First-principles data

rev-vdW-DF2//r²SCAN+rVV10 gives HI bound to hydroxylated monoclinic ZrO2(-111), areal density of bridging OH 4.5/nm² (molecular adsorbate, areal density 0.75 nm⁻²) (remark: not checked against measurements; at best metastable, as a reacted form is lower in r2SCAN+rVV10) an adsorption energy (negative if bound) of -0.41 eV. r²SCAN + T-matrix and Boltzmann transport predicts that a gallium substitutional on indium in InN (indium(III) nitride) (defect charge q = 0, orientation-averaged) (remark: this method missed its lab check) has a threshold defect concentration (lowering the lattice thermal conductivity at 300 K by 10%) of 1.1e+19 cm⁻³ and a threshold defect concentration (lowering the lattice thermal conductivity at 300 K by 50%) of 2.5e+20 cm⁻³. DD-RSH-CAM predicts that the titanium interstitial in HfZrO4 (hafnium zirconate) (P-1) (atomically ordered alloy) (remark: a lower state may be missing; a further charge may be stable; this method missed its lab check) has a highest stable charge of 4 e and a lowest stable charge of 0.00 e. DFT (r2SCAN) predicts that boron-doped wurtzite GaN (20.8% of cation sites) (zero stress, one Ga38B10N48 special quasirandom structure (SQS), single-domain) (remark: the same calculation in r2SCAN+rVV10 missed its lab check) has a piezoelectric constant d31 of -0.9 pm/V and a piezoelectric constant d15 of -1.9 pm/V. r²SCAN+rVV10//PBE0-D3(BJ) gives the gas-phase reaction Al(C2H5)2(EtCp) → Al(C2H5)(EtCp) + C2H5 (remark: not checked against measurements) a reaction enthalpy at 298 K of 271.8 kJ/mol. r²SCAN+rVV10//rev-vdW-DF2 predicts that the dissociation of an adsorbed C6 chain into CCCC* and C2* on the Mo(110) surface (chain-C6: a chain of bare carbon atoms) (remark: not checked against measurements) has a reaction energy (each species adsorbed separately) of -0.94 eV. HSE06 on r²SCAN geometries predicts that a Ga atom (bonded to 5 O and 1 H; to 5 O without the defect; 1.84 Å from the defect) at an O vacancy holding one H (charge -1; as H on metal; the missing O was bonded to 2 In and 2 Ga; nearest metals Ga at 1.9 Å, Ga at 2.4 Å, In at 2.5 Å, In at 2.6 Å and In at 2.7 Å) in a-InGaO (In:Ga = 1:2) (remark: such values missed their lab check; a learned potential made the glass; metals trap two of the electrons, and in HSE06 such forms are almost never as stable as charge +1) has a quadrupole coupling C_Q of ⁷¹Ga of -14.6 MHz. transition-state theory on RPBE//r²SCAN+rVV10 predicts that the reaction O-H* + O-MoOCl3* → (O)2MoOCl2* + HCl (later ligand exchange; following O-H* + MoOCl4 → O-MoOCl3* + HCl; the grafted Mo is bonded to one O and one OH of the surface) on a-SiO2 surface, OH coverage 4.1 nm⁻² (slab model with a 1.45 nm² lateral cell) (remark: r2SCAN+rVV10 missed its lab check on barriers; one patch of a glass that a learned potential made) has a log10 of the rate constant of crossing the barrier in s⁻¹ (100 °C) of 2.0, a log10 of the rate constant of crossing the barrier in s⁻¹ (200 °C) of 4.2, a log10 of the rate constant of crossing the barrier in s⁻¹ (300 °C) of 5.6 and a log10 of the rate constant of crossing the barrier in s⁻¹ (400 °C) of 6.6. r²SCAN+rVV10 predicts that MeSO3H adsorbed on bare Ru(0001) (coverage 0.99 per nm², reacted: split into CH3SO2 (on Ru) and OH (on Ru), 1 S-O bond opened) (remark: this method missed its lab check; other products may be lower) has a reactive adsorption energy from the gas (negative if exothermic) of -3.21 eV. LAK with a full core hole on r²SCAN geometries predicts that an O atom (neighbours In at 2.07 Å (which has 6 O), In at 2.12 Å (6 O), In at 2.21 Å (6 O)) in amorphous InGaZnO4 (quenched structure 6, no defects, broadening of 1 eV, energy axis shifted so the ZnO peak matches experiment) (remark: such values missed their lab check; a learned potential made the glass) has an onset of the O K-edge absorption (where the cross-section reaches 0.25 Mb) of 531.25 eV, a centroid of the O K-edge absorption (over 528 to 548 eV) of 537.85 eV, a peak energy of the O K-edge absorption (1st of 2 peaks) of 533.1 eV and a peak energy of the O K-edge absorption (2nd of 2 peaks) of 537.2 eV. ωB97M-V/C-PCM//B3LYP-D4 predicts that Si–Cl bond rupture in liquid water by H2O attack on SiH(SiH3)2–Cl (a model cluster for halogen-etched Si) (+3 explicit H2O, pure H2O, direct, no adduct, not the lowest path found) (remark: this method missed its lab check) has a Gibbs energy barrier at 25 °C (largest rise from the reactants or any minimum reached first) of 42.0 kJ/mol. ωB97X-D3(BJ) predicts that gaseous InMeF(dmp)⁺ (doublet, cation of: (3-dimethylaminopropyl)fluoro(methyl)indium) has a Hirshfeld spin population on the F atom of 0.02 and a Hirshfeld spin population on the 3-dimethylaminopropyl ligand of 0.81. ωB97M-V/SMD//B3LYP-D4 with no outer waters gives the aqueous reaction of the singlet octahedral complex [SnCl(OH)4(H2O)]⁻ to give the singlet trigonal-bipyramidal complex [SnCl(OH)4]⁻ (H₂O(l) used to balance the equation) (remark: not checked against measurements) a standard Gibbs energy change at 25 °C of -5.2 kJ/mol. RPBE + harmonic transition-state theory on rescaled rev-vdW-DF2 geometries and vibrations gives diffusion of subsurface N toward the Rh(111) surface (weakest-bound N_ads of 3 per cell (5.3 atoms nm⁻²), starting 2.15–4.3 Å below the surface and ending in the first 2.15 Å below it, both at minimum-energy sites, coadsorbates staying on the surface) (remark: not checked against measurements) a log10 of the rate constant in s⁻¹ (200 °C) of -2.3, a log10 of the rate constant in s⁻¹ (300 °C) of 0.4 and a log10 of the rate constant in s⁻¹ (400 °C) of 2.2. HSE06 on r²SCAN geometries gives an H atom (neighbours Zn at 1.70 Å (which has 2 O), Zn at 1.71 Å (3 O); nearest O at 2.91 and 2.93 Å) at an O vacancy holding two H (charge +1; as two H on metals; the missing O was bonded to 4 Zn; nearest metals Zn at 1.7 Å, Zn at 2.0 Å, Zn at 2.5 Å, Zn at 3.2 Å and Zn at 3.5 Å) in a-InZnO (In:Zn = 1:3) (remark: a learned potential made the glass; the structure isn't a minimum in HSE06; this form is never the stable one in HSE06) a net s spin on the atom (in its PAW sphere) of 0.008 electrons. r²SCAN + Landauer transport gives the (11-23)[1-100] symmetric tilt grain boundary in AlB2-type TiB2 (remark: this method missed its lab check on pure metals' clean boundaries) a specific resistance of 5.63 fΩ m², a mean electron reflection probability of 64.1 % and a Landauer conductance per area of 0.1139 ×10¹⁵ S/m².